Computed values

Zr6Pd7Ga16 intermetallic [Fm-3m] was studied in r2SCAN, where its Zr 4d partial density of states at the Fermi level per eV per Zr atom equals 0.70, its Pd 4d partial density of states at the Fermi level per eV per Pd atom equals 0.16, its Ga 4s partial density of states at the Fermi level per eV per Ga atom equals 0.031 and its Ga 4p partial density of states at the Fermi level per eV per Ga atom equals 0.22.

Within r2SCAN, ZrPt2Zn intermetallic [Pmmn] is found to have a Zr 4d partial density of states at the Fermi level per eV per Zr atom of 0.59, a Pt 5d partial density of states at the Fermi level per eV per Pt atom of 0.16 and a Zn 3d partial density of states at the Fermi level per eV per Zn atom of 0.009.

Ag2Zn3Ga8 intermetallic [Cmmm] was studied in r2SCAN, where its Ag 4d partial density of states at the Fermi level per eV per Ag atom equals 0.092, its Zn 3d partial density of states at the Fermi level per eV per Zn atom equals 0.014, its Ga 4s partial density of states at the Fermi level per eV per Ga atom equals 0.11 and its Ga 4p partial density of states at the Fermi level per eV per Ga atom equals 0.34.

the titanium vanadium aluminum nitride Ti2V4Al3N3 [C2/c] was studied in r2SCAN, where its Ti 3d partial density of states at the Fermi level per eV per Ti atom equals 0.51, its V 3d partial density of states at the Fermi level per eV per V atom equals 0.86, its Al 3p partial density of states at the Fermi level per eV per Al atom equals 0.071 and its N 2p partial density of states at the Fermi level per eV per N atom equals 0.055.

Within r2SCAN, MgIrSn3 [C2/m] is found to have an Ir 5d partial density of states at the Fermi level per eV per Ir atom of 0.27, a Sn 5s partial density of states at the Fermi level per eV per Sn atom of 0.043 and a Sn 5p partial density of states at the Fermi level per eV per Sn atom of 0.34.

Within r2SCAN, Lu3Cu4Ge4 [Immm] is found to have a Lu 5d partial density of states at the Fermi level per eV per Lu atom of 0.31, a Lu 4f partial density of states at the Fermi level per eV per Lu atom of 0.001, a Cu 3d partial density of states at the Fermi level per eV per Cu atom of 0.078, a Ge 4s partial density of states at the Fermi level per eV per Ge atom of 0.012 and a Ge 4p partial density of states at the Fermi level per eV per Ge atom of 0.15.

Y2RuAg2 intermetallic [I4/mmm] was studied in r2SCAN, where its Y 4d partial density of states at the Fermi level per eV per Y atom equals 0.48, its Ru 4d partial density of states at the Fermi level per eV per Ru atom equals 0.35 and its Ag 4d partial density of states at the Fermi level per eV per Ag atom equals 0.024.

Within r2SCAN, Sr2TiPt4Sn3 intermetallic [P-4m2] is found to have a Sr 4d partial density of states at the Fermi level per eV per Sr atom of 0.38, a Ti 3d partial density of states at the Fermi level per eV per Ti atom of 0.75, a Pt 5d partial density of states at the Fermi level per eV per Pt atom of 0.23, a Sn 5s partial density of states at the Fermi level per eV per Sn atom of 0.035 and a Sn 5p partial density of states at the Fermi level per eV per Sn atom of 0.49.

La4YCu5 [P4/mmm] was studied in r2SCAN, where its La 5d partial density of states at the Fermi level per eV per La atom equals 0.92, its La 4f partial density of states at the Fermi level per eV per La atom equals 0.12, its Y 4d partial density of states at the Fermi level per eV per Y atom equals 0.77 and its Cu 3d partial density of states at the Fermi level per eV per Cu atom equals 0.11.

Within r2SCAN, Ta2RuRh intermetallic [C2/m] is found to have a Ta 5d partial density of states at the Fermi level per eV per Ta atom of 0.56, a Ru 4d partial density of states at the Fermi level per eV per Ru atom of 0.31 and a Rh 4d partial density of states at the Fermi level per eV per Rh atom of 0.42.

Within r2SCAN, NiPt intermetallic [I41/amd] is found to have a Ni 3d partial density of states at the Fermi level per eV per Ni atom of 1.28 and a Pt 5d partial density of states at the Fermi level per eV per Pt atom of 0.67.

Within r2SCAN, the silver ruthenium fluoride Ag3RuF8 [C222] is found to have an Ag 4d partial density of states at the Fermi level per eV per Ag atom of 0.20, a Ru 4d partial density of states at the Fermi level per eV per Ru atom of 0.52 and a F 2p partial density of states at the Fermi level per eV per F atom of 0.059.

Within r2SCAN, the strontium rhodium platinum germanide Sr2Rh3PtGe4 [P-4m2] is found to have a Sr 4d partial density of states at the Fermi level per eV per Sr atom of 0.50, a Rh 4d partial density of states at the Fermi level per eV per Rh atom of 0.83, a Pt 5d partial density of states at the Fermi level per eV per Pt atom of 0.52, a Ge 4s partial density of states at the Fermi level per eV per Ge atom of 0.053 and a Ge 4p partial density of states at the Fermi level per eV per Ge atom of 0.56.

Ca12Ag6Sn intermetallic [Im-3] was studied in r2SCAN, where its Ca 3d partial density of states at the Fermi level per eV per Ca atom equals 0.62, its Ag 4d partial density of states at the Fermi level per eV per Ag atom equals 0.023, its Sn 5s partial density of states at the Fermi level per eV per Sn atom equals 0.006 and its Sn 5p partial density of states at the Fermi level per eV per Sn atom equals 0.34.

Within r2SCAN, Ba2Ga4SnGe3 [P-4m2] is found to have a Ba 5d partial density of states at the Fermi level per eV per Ba atom of 0.29, a Ga 4s partial density of states at the Fermi level per eV per Ga atom of 0.086, a Ga 4p partial density of states at the Fermi level per eV per Ga atom of 0.25, a Sn 5s partial density of states at the Fermi level per eV per Sn atom of 0.057, a Sn 5p partial density of states at the Fermi level per eV per Sn atom of 0.31 and a Ge 4s partial density of states at the Fermi level per eV per Ge atom of 0.048.

Within r2SCAN+rVV10, RuBi4 intermetallic [P4/nbm] is found to have a Ru 4d partial density of states at the Fermi level per eV per Ru atom of 0.84, a Bi 6s partial density of states at the Fermi level per eV per Bi atom of 0.047 and a Bi 6p partial density of states at the Fermi level per eV per Bi atom of 0.37.